{"formula": "amorphous SiO2 with 4.1 F per nm²", "case": "etch step (*O)2SiF2 + ClF3(g) → (*O)SiF3 + *OClF2 (ClF3 breaking the Si-O back bond), at the Si that starts bonded to F at 1.56, F at 1.58, O at 1.60 and O at 1.61 Å, whose 1.61 Å bond breaks, 1.45 nm² cell", "xc": "r2SCAN+rVV10", "remark": "one patch of a glass that a learned potential made; one site of one small amorphous model; the surface is metastable, as it has a lower form", "zero-point contribution to the activation barrier measured from the adsorbed reactant [eV]": -0.01, "zero-point correction to the barrier measured from the separated reactants [eV]": 0.01, "zero-point energy correction to the adsorption energy prior to reaction [eV]": 0.03, "ZPE(product) − ZPE(separated reactants) [eV]": 0.02}